Calculated properties

## V2TiGa2 in P4/mbm
DFT (PBEsol) results
density of states within about 0.4 eV of the Fermi level: 0.844 states/eV per atom
highest zone-centre vibration of the computed cell: 351.8 cm⁻¹

## Ir3CuAl4 intermetallic in P4/mmm
DFT (PBEsol) results
volume: 13.2 Å³/atom